Computed values

Crystal  Space group  Functional  Result
orthorhombic chromium ferrite  Cmc21, #36  r2SCAN+U  volume per atom 9.7 Å3/atom
triclinic Cl4H2OSe  P1, #1  r2SCAN+D4  ΔEf -0.65 eV/atom